First-principles data

PdBaTeO6 in P312, Sb substitutional on Te | HSE06 hybrid DFT | (0/−) thermodynamic transition level above the valence band edge: 0.81 eV | (0/−) thermodynamic transition level below the conduction band edge: 2.50 eV
ScAcF6 in R-3, vacant F site | HSE06 hybrid DFT | (+/0) thermodynamic transition level above the valence band edge: 7.37 eV | (+/0) thermodynamic transition level below the conduction band edge: 1.67 eV | (0/−) thermodynamic transition level above the valence band edge: 8.31 eV | (0/−) thermodynamic transition level below the conduction band edge: 0.73 eV
In2C3N6 in R-3c, vacant In site | HSE06 hybrid DFT | (−/3−) thermodynamic transition level above the valence band edge: 1.80 eV | (−/3−) thermodynamic transition level below the conduction band edge: 1.57 eV
HfO2 in Pca21, complex formed by a La substitutional on Hf and a La substitutional on Hf | HSE06 hybrid DFT (remark: the host may rearrange around La_Hf–La_Hf(+2); the host may rearrange around La_Hf–La_Hf(+1)) | (2+/+) thermodynamic transition level above the valence band edge: 0.47 eV | (2+/+) thermodynamic transition level below the conduction band edge: 5.61 eV
Bi12SnO20 in I23, Al on Sn's site | r2SCAN with HSE06 band edges (remark: further charges may be stable) | (+/−) thermodynamic transition level above the valence band edge: 0.59 eV | (+/−) thermodynamic transition level below the conduction band edge: 2.92 eV
ordered Mg0.5Zn0.5Te in I-42d, Li substitutional on Mg | HSE06 hybrid DFT | (+/0) thermodynamic transition level above the valence band edge: 0.09 eV | (+/0) thermodynamic transition level below the conduction band edge: 2.70 eV | (0/−) thermodynamic transition level above the valence band edge: 0.11 eV | (0/−) thermodynamic transition level below the conduction band edge: 2.68 eV
ordered Ga0.75Al0.25N in P-43m, Si substitutional on Ga | r2SCAN with HSE06 band edges | (+/0) thermodynamic transition level above the valence band edge: 3.59 eV | (+/0) thermodynamic transition level below the conduction band edge: 0.04 eV
monoclinic ZrO2 in P21/c, Cl on O's site next to a vacancy of Zr | r2SCAN meta-GGA (remark: Cl_O–v_Zr can rearrange into a lower defect) | (−/3−) thermodynamic transition level above the valence band edge: 1.25 eV
Ba2VN3 in Cmce, Ba vacancy, site 8f at 0 0.06 0.15 | r2SCAN with HSE06 band edges (remark: further charges may be stable) | (−/2−) thermodynamic transition level above the valence band edge: 0.53 eV | (−/2−) thermodynamic transition level below the conduction band edge: 1.87 eV
GaCu2BS4 in I-4, S antisite on the Ga site | r2SCAN with HSE06 band edges (remark: further charges may be stable) | (0/−) thermodynamic transition level above the valence band edge: 1.14 eV | (0/−) thermodynamic transition level below the conduction band edge: 1.94 eV | (−/2−) thermodynamic transition level above the valence band edge: 1.73 eV | (−/2−) thermodynamic transition level below the conduction band edge: 1.35 eV | (2−/3−) thermodynamic transition level above the valence band edge: 2.26 eV | (2−/3−) thermodynamic transition level below the conduction band edge: 0.82 eV
ordered Cd0.25Zn0.75Se in P-4m2, Nd substitutional on Cd | HSE06 hybrid DFT (remark: 4f levels left out) | (+/0) thermodynamic transition level above the valence band edge: 2.09 eV | (+/0) thermodynamic transition level below the conduction band edge: 0.02 eV
Al2Mg2S5 in P-3m1, S antisite on the Al site | r2SCAN+rVV10 with HSE06 band edges | (0/−) thermodynamic transition level above the valence band edge: 1.06 eV | (0/−) thermodynamic transition level below the conduction band edge: 1.87 eV | (−/2−) thermodynamic transition level above the valence band edge: 1.97 eV | (−/2−) thermodynamic transition level below the conduction band edge: 0.96 eV | (2−/3−) thermodynamic transition level above the valence band edge: 2.03 eV | (2−/3−) thermodynamic transition level below the conduction band edge: 0.91 eV